Calculated properties

bare Rh(111), surface Rh atom (bonded to 9 Rh, and to C and Mo of the adsorbate; 0.2 Å above the adsorbate-free surface's top heavy atom; one of 4 alike) beside reacted Mo(CO)6 (split into C4MoO4 (on Rh) and 2 × CO (on Rh)), coverage 1.01 per nm² by RPBE ΔSCF on r²SCAN+rVV10 geometries (remark: its lab check passed, but had no case like this; other products may be lower) -> core-level Rh 3d5/2 binding energy (from the Fermi level, calibrated to one measured line) 306.90 eV, core-level Rh 3d5/2 binding-energy shift (relative to the substrate's own line) -0.32 eV